First-principles data

When hexagonal InS [P6₃/mmc, #194] is calculated with r2SCAN+rVV10, the largest principal value of the lattice thermal conductivity tensor at 300 K from r²SCAN with van der Waals interactions is 14.3 W m⁻¹ K⁻¹.